Calculated properties

compound & space group & case & functional & remark & result \\
\hline
rutile GeO2 & P42/mnm & vacancy of Ge, net spin 1 μB at charge -3 and 0 μB at charge -4 & r2SCAN & such barriers missed their lab check, and real ones can be far lower & classical barrier to electron trapping by the defect in charge state -3, from configuration-coordinate curves 0.22 eV; E_b (Marcus), electron capture, q = -3 0.25 eV; Marcus activation energy for hole capture by the defect in charge state -4 0.31 eV \\
baddeleyite-type hafnium oxide & - & defect pair of niobium substituting for hafnium and silicon substituting for hafnium, M_tot = 1 μ_B at q = 0, M_tot = 2 μ_B at q = -1, metastable state at q = -1 & HISS & such barriers missed their lab check, and real ones can be far lower & classical barrier to electron trapping by the defect in charge state 0, from configuration-coordinate curves 0.00 eV; E_b (Marcus), electron capture, q = 0 0.00 eV \\
bixbyite yttrium oxide & - & copper substituting for yttrium, Y sublattice position coordinated by 6 O atoms, mean separation 2.28 Å, total spin magnetization 1 μB (charge state +1), 2 μB (charge state 0), metastable state of the +1 defect & r2SCAN & may be a broken-symmetry spin state; the host also self-traps holes; from an extrapolated curve; such barriers missed their lab check, and real ones can be far lower & classical activation energy for hole capture at charge 0, from the CC diagram 0.10 eV; Marcus activation energy for hole capture by the defect in charge state 0 0.11 eV \\
sapphire (alumina) & - & nickel substituting for aluminum, net magnetization 2 μB (q = -1), 1 μB (q = -2) & DD-r2SCAN & such barriers missed their lab check, and real ones can be far lower & classical barrier to electron trapping by the defect in charge state -1, from configuration-coordinate curves 0.00 eV; E_b (Marcus), electron capture, q = -1 0.00 eV \\
diamond cubic Si & Fd-3m & As on Si's site next to Te on Si's site, net spin 1 μB at charge +2 and 0 μB at charge +1 & r2SCAN & it has rearranged away from the named sites; the pair isn't bound at some charges; one vibration describes it poorly; one charge would lose its carrier to a band; such barriers missed their lab check, and real ones can be far lower & classical activation energy for hole capture at charge +1, from the CC diagram 0.15 eV \\
wurtzite aluminum nitride & - & molybdenum substituting for aluminum, net magnetization 2 μB (q = +1), 1 μB (q = 0) & HSE06 & the spin is unsure; from an extrapolated curve; such barriers missed their lab check, and real ones can be far lower & classical barrier to electron trapping by the defect in charge state +1, from configuration-coordinate curves 0.44 eV \\
rhombohedral LaAlO3 & R-3c & Co on Al's site, net spin 2 μB at charge 0 and 3 μB at charge -1, in a metastable form at charge 0 & HISS & a lower electronic state was found; from an extrapolated curve; such barriers missed their lab check, and real ones can be far lower & classical activation energy for hole capture at charge -1, from the CC diagram 0.27 eV \\
baddeleyite (zirconia) & - & carbon in an interstitial position, M_tot = 1 μ_B at q = -3, M_tot = 0 μ_B at q = -4, metastable state at q = -4 & HSE06 & one charge is never the lowest (negative U); the same atoms are lower as another defect; such barriers missed their lab check, and real ones can be far lower & classical barrier to electron trapping by the defect in charge state -3, from configuration-coordinate curves 0.01 eV; E_b (Marcus), electron capture, q = -3 0.02 eV \\